According to RPBE//rev-vdW-DF2, the reaction Ir(C2H4)2(acac)* → Ir(CH3C(O)CC(CH3)O)(C2H4)2* + H* on Ir(111) precovered with 7.4 O per nm² (1.61 nm² cell, acac: acetylacetonate) (remark: it binds differently on the clean surface) has a ΔΔE_TS (covered − clean, each vs. gas phase) of 2.12 eV. According to rev-vdW-DF2, the reaction NH3* → NH2* + H* on Ru(10-15) precovered with 1.8 (Cp) per nm² (1.69 nm² cell) (remark: this method missed its lab check on clean surfaces' barriers; the clean surface's cell may differ in width) has a ΔΔE_TS (covered − clean, each vs. gas phase) of 0.30 eV. According to rev-vdW-DF2, the elementary step Mo(CH₂CHCHCH₂)₃* → Mo(CH₂CHCHCH₂)₂(CH₂CHCHCH)* + H* on NH-covered Mo(110) with 9.1 preadsorbed NH per nm² (surface cell area 1.75 nm²) (remark: this method missed its lab check on clean surfaces' barriers; the layer has a lower arrangement that the search missed; the barrier may be too low, as DFT didn't follow the whole path; it binds differently on the clean surface) has a ΔΔE_TS (covered − clean, each vs. gas phase) of 5.99 eV. At the rev-vdW-DF2 level, O₂* → 2 O* on MeCp-precovered Rh(211) (1.7 MeCp nm⁻²) (surface cell area 1.78 nm²) (remark: this method missed its lab check on clean surfaces' barriers; the layer has a lower arrangement that the search missed; counts from the reactant's rearranged layer; the top may be too high, as its layer is in a higher form than the reactant's; the clean surface's value is doubtful; the clean surface's cell may differ in width) shows a ΔΔE_TS (covered − clean, each vs. gas phase) of -0.21 eV.